Calculated properties

r2SCAN+rVV10 on rev-vdW-DF2 geometries run on bare Al(111) surface, ordered monolayer of the phosphonic acid C11H26NO3P (R-PO(OH)2 → RPO3H* + ½ H2, R = 11-aminoundecyl), grafting density 3.63 molecules/nm², 1 per simulation cell (remark: this kind of calculation missed its lab check; such changes were mostly too negative; a thicker slab binds a little more weakly) finished: Φ_coated − Φ_uncoated = -2.44 eV
r2SCAN+rVV10 on rev-vdW-DF2 geometries run on bare θ-TaN(0001), ending in Ta, ordered monolayer of the amine C8H19N (R-NH2 → RNH2*, R = octyl), 5.38 molecules per nm², 2 per cell (remark: this kind of calculation missed its lab check; such changes were mostly too negative) finished: Φ_coated − Φ_uncoated = -3.33 eV
BEEF-vdW on rev-vdW-DF2 geometries run on adsorbate-free AlN(10-10), ordered monolayer of the amine C6H7N (R-NH2 → RNH2*, R = phenyl), grafting density 4.32 molecules/nm², 2 per simulation cell (remark: this kind of calculation missed its lab check; such changes were mostly too negative; protons moved, so the layer isn't quite the equation's product) finished: change in work function after coating, taken as the vacuum-level step with band bending neglected = -0.32 eV
rev-vdW-DF2 run on bare Rh(111) surface, ordered monolayer of the phosphonic acid C6H2F5O3P (R-PO(OH)2 → RPO3H* + ½ H2, R = pentafluorophenyl), grafting density 3.22 molecules/nm², 2 per simulation cell (remark: this kind of calculation missed its lab check; such changes were mostly too negative) finished: Φ_coated − Φ_uncoated = -0.46 eV
BEEF-vdW on rev-vdW-DF2 geometries run on anatase-type TiO2 with a clean exposed (101) plane, ordered monolayer of the phosphonic acid C7H9O3P (R-PO(OH)2 → RPO3H* + H*, R = benzyl, H* on a surface anion), grafting density 3.45 molecules/nm², 2 per simulation cell (remark: this kind of calculation missed its lab check; such changes were mostly too negative) finished: change in work function after coating, taken as the vacuum-level step with band bending neglected = -1.01 eV
optB88-vdW on rev-vdW-DF2 geometries run on adsorbate-free RuAl(110), ordered monolayer of the thiol C11H22S (R-SH → RS* + ½ H2, R = undec-10-enyl), grafting density 3.99 molecules/nm², 1 per simulation cell (remark: this kind of calculation missed its lab check; r2SCAN+rVV10's magnetism here may be an artefact; such changes were mostly too negative; noisy by about 0.05 eV) finished: Φ_coated − Φ_uncoated = -0.91 eV
optB88-vdW on rev-vdW-DF2 geometries run on pristine (0001) surface of hexagonal La2O3, ordered monolayer of the sulfonic acid C4H10O3S (R-SO3H → RSO3* + H*, R = butyl, H* on a surface anion), grafting density 3.74 molecules/nm², 2 per simulation cell (remark: this kind of calculation missed its lab check; such changes were mostly too negative; includes a rearrangement of the surface) finished: change in work function after coating, taken as the vacuum-level step with band bending neglected = -0.74 eV
optB88-vdW on rev-vdW-DF2 geometries run on Al2O3(0001) (α phase, clean surface), ordered monolayer of the carboxylic acid C5H10O2 (R-COOH → RCOO* + H*, R = butyl, H* on a surface anion), grafting density 3.41 molecules/nm², 2 per simulation cell (remark: this kind of calculation missed its lab check; such changes were mostly too negative) finished: change in work function after coating, taken as the vacuum-level step with band bending neglected = -0.70 eV
r2SCAN+rVV10 on rev-vdW-DF2 geometries run on bare W(110) surface, ordered monolayer of the phosphonic acid C11H23O3P (R-PO(OH)2 → RPO3H* + ½ H2, R = undec-10-enyl), grafting density 4.72 molecules/nm², 1 per simulation cell (remark: this kind of calculation missed its lab check; such changes were mostly too negative) finished: Φ_coated − Φ_uncoated = -2.85 eV
optB88-vdW on rev-vdW-DF2 geometries run on adsorbate-free MgO(100), ordered monolayer of the phosphonic acid C4H11O3P (R-PO(OH)2 → RPO3H* + H*, R = butyl, H* on a surface anion), grafting density 3.79 molecules/nm², 1 per simulation cell (remark: this kind of calculation missed its lab check; such changes were mostly too negative) finished: change in work function after coating, taken as the vacuum-level step with band bending neglected = 1.01 eV
rev-vdW-DF2 run on clean rutile SnO2(110), ordered monolayer of the carboxylic acid C12H25NO2 (R-COOH → RCOO* + H*, R = 11-aminoundecyl, H* on a surface anion), grafting density 2.33 molecules/nm², 1 per simulation cell (remark: this kind of calculation missed its lab check; sensitive to the slab's thickness; such changes were mostly too negative) finished: change in work function after coating, taken as the vacuum-level step with band bending neglected = -2.47 eV
r2SCAN+rVV10 on rev-vdW-DF2 geometries run on bare Ir(111) surface, ordered monolayer of the phosphonic acid C18H39O3P (R-PO(OH)2 → RPO3H* + ½ H2, R = octadecyl), grafting density 4.49 molecules/nm², 2 per simulation cell (remark: this kind of calculation missed its lab check; such changes were mostly too negative; a proton has passed between the heads, so the equation gives their average form) finished: Φ_coated − Φ_uncoated = -2.40 eV